Calculated properties

Ca2CoPt3Si4 (P-4m2), neutral Ca interstitial, 30-atom cell, from the pure elements by r²SCAN+rVV10 -> formation energy E_f 3.20 eV
CsTiTe2 (C2/c), neutral Te-on-Ti antisite, 32-atom cell, from the pure elements by r2SCAN -> formation energy E_f 2.86 eV
yttrium palladium boride (Y₂Pd₆B) (P4/mmm), neutral V_Pd center (14-fold site), relative to the pure elements, supercell of 36 atoms by r2SCAN -> formation energy E_f 0.92 eV
intermetallic SrMg₄In₈ (C2/m), neutral Mgᵢ center, relative to the pure elements, supercell of 26 atoms by MACE-MPA-0 (machine-learned potential) -> formation energy E_f 0.68 eV
Sn3TeSe3 (P21/m), neutral Se vacancy (4-fold site), 28-atom cell, from the pure elements by PET-OMAD-S (machine-learned potential) -> formation energy E_f 1.00 eV
HfSnSe₂Te₂ (P3̄m1), neutral Sn_Hf center, relative to the pure elements, supercell of 24 atoms by r²SCAN+D3(BJ) -> formation energy E_f 3.17 eV
scandium vanadium rhodium boride (Sc₂VRh₅B₂) (P4/mbm), neutral Vac_Rh center (4-fold site), relative to the pure elements, supercell of 40 atoms by r2SCAN -> formation energy E_f 2.73 eV
ZnGeN2 (R3m), neutral Ge-on-Zn antisite, 28-atom cell, from the pure elements by PET-OMat-S (machine-learned potential) -> formation energy E_f 0.88 eV
intermetallic SrYIr₄ (F4̄3m), neutral Y_Ir center, relative to the pure elements, supercell of 24 atoms by HSE06 (remark: doubtful: it includes the strain energy of another functional's geometry) -> formation energy E_f 1.08 eV
yttrium aluminum nitride (YAlN₂) (P4̄m2), neutral Al_Y center, relative to the pure elements, supercell of 32 atoms by HSE06 -> formation energy E_f 0.00 eV
lanthanum lead iodide (La₂PbI₂) (R3̄m), neutral V_Pb center, relative to the pure elements, supercell of 35 atoms by r²SCAN+rVV10 (remark: doubtful: it includes the strain energy of another functional's geometry) -> formation energy E_f 3.15 eV
HfTiGe₂O₈ (P2), neutral Hᵢ center, relative to the pure elements, supercell of 24 atoms by r2SCAN -> formation energy E_f 1.15 eV
strontium lutetium tungsten oxide (Sr₂LuWO₆) (C2/m), neutral Srᵢ center, relative to the pure elements, supercell of 30 atoms by HSE06 (remark: doubtful: it includes the strain energy of another functional's geometry) -> formation energy E_f 5.01 eV
WTiMo2S8 (Imm2), neutral S-on-Mo antisite, 24-atom cell, from the pure elements by HSE06+D3(BJ) (remark: doubtful: it includes the strain energy of another functional's geometry) -> formation energy E_f 6.13 eV
hafnium titanium aluminum carbide (Hf₂Ti₃Al₂C₃) (R3̄m), neutral V_Al center, relative to the pure elements, supercell of 40 atoms by PET-OMat-S (machine-learned potential) -> formation energy E_f 2.52 eV
scandium silicide (Sc₅Si₃) (P6₃/mcm), neutral V_Sc center (8-fold site), Si-rich limit, 32-atom supercell by SevenNet-l3i5 (machine-learned potential) -> formation energy E_f 1.43 eV
Ba2Mg4Sn3Bi (P-4m2), neutral Bi-on-Ba antisite, 30-atom cell, from the pure elements by HSE06 (remark: doubtful: it includes the strain energy of another functional's geometry) -> formation energy E_f 3.23 eV
intermetallic AgIn₂ (Fm3̄m), neutral Nᵢ center, In-rich limit, 24-atom supercell by LDA (remark: doubtful: it includes the strain energy of another functional's geometry) -> formation energy E_f 1.93 eV
Pd12Zn3Bi (P4/mmm), neutral Pd vacancy (site 2 of 5), 32-atom cell, from the pure elements by r2SCAN -> formation energy E_f 0.69 eV
yttrium selenide (Y₃Se₂) (R3̄m), neutral V_Y center (3-fold site), Y-rich limit, 35-atom supercell by PBEsol -> formation energy E_f 2.09 eV
KInW₂O₈ (potassium indium double tungstate) (P3̄m1), neutral V_O center (3-fold site), relative to the pure elements, supercell of 36 atoms by PBEsol -> formation energy E_f 4.38 eV
intermetallic La₂YPt₂ (P4/mbm), neutral V_Y center, relative to the pure elements, supercell of 30 atoms by r²SCAN+SOC (remark: doubtful: it includes the strain energy of another functional's geometry) -> formation energy E_f 1.22 eV
barium zinc selenide (Ba₂ZnSe₃) (Pnma), neutral Seᵢ center, relative to the pure elements, supercell of 48 atoms by r²SCAN+SOC (remark: doubtful: it includes the strain energy of another functional's geometry) -> formation energy E_f 1.45 eV
intermetallic Ti₃Fe₈Pt (P3m1), neutral V_Fe center (site 2 of 4), relative to the pure elements, supercell of 36 atoms by PBEsol (remark: doubtful) -> formation energy E_f 1.64 eV